DFT results

Within transition-state theory on r²SCAN+rVV10 (no better than guessing on published processes), the initial uptake of tricarbonyl(trimethylenemethane)ruthenium with no inhibitor on bare NiSi(010), in the setting Pnma, whose b is the shortest axis versus amorphous SiO2 with 4.1 OH per nm² (precursor at 10 Pa) (remark: this method missed its lab check on sticking probabilities; first steps on ideal surfaces, not a film's selectivity; one patch of a glass that a learned potential made; the limits are for a further step that takes 1 s or no time; the reference surface relaxed to a lower form; the slab has a lower form; this approach missed its lab check on selectivity; uptake on NiSi(010) may be too high) is found to have a lower limit of log10(uptake rate on NiSi(010) / uptake rate on SiO₂) at 250 °C of 7.2, a lower limit of log10(uptake rate on NiSi(010) / uptake rate on SiO₂) at 350 °C of 5.6, a log10 of the NiSi(010)/SiO₂ uptake rate ratio, upper limit, at 250 °C of 8.7 and a log10 of the NiSi(010)/SiO₂ uptake rate ratio, upper limit, at 350 °C of 10.3.